Calculated properties

crystal, space group, case, method, remark, surface energy γ [J m-2]
PbSb2O6-type CaSb2O6, "P-31m, No. 162", "(11-20) face, film thickness 7.9 Å", MACE-MPA-0 (machine-learned potential), -, 1.3
Cd2ZnTe3, "I-4m2, No. 119", "(100) face, film thickness 4.6 Å", PBE+D3, doubtful: it includes the strain energy of another functional's geometry, 0.3
MnSb, "P6_3/mmc, No. 194", "(11-20) face, film thickness 4.0 Å", PBEsol, -, 0.9
MgZnO2, "P4/mmm, No. 123", "(110) face, film thickness 6.4 Å", PBEsol, doubtful: it includes the strain energy of another functional's geometry, 0.9
PbSnSTe, "R3m, No. 160", "(11-20) face, film thickness 6.6 Å", PBE, -, 0.3
ε-FeSi, "P2_13, No. 198", "(001) face, film thickness 15.6 Å", PBE, doubtful, 2.4
FeB-type TiSi, "Pnma, No. 62", "(010) face, film thickness 7.2 Å", LDA, -, 2.3
HfNF, "Pmn2_1, No. 31", "(100) face, film thickness 8.3 Å", optB88-vdW, -, 2.2
MgAgAs-type LuAuSn, -, "(110) face, film thickness 7.0 Å", PET-MAD-S 1.6 (machine-learned potential), -, 1.4
wurtzite CdSe, "P6_3mc, No. 186", "(10-10) face, film thickness 11.2 Å", PBE, doubtful: it includes the strain energy of another functional's geometry, 0.2
rock-salt SnAs, -, "(110) face, film thickness 12.1 Å", PBEsol+D3(BJ), doubtful: it includes the strain energy of another functional's geometry, 0.9
HfTi3N2, Amm2, "(010) surface, 6.9 Å film", PBEsol, -, 2.4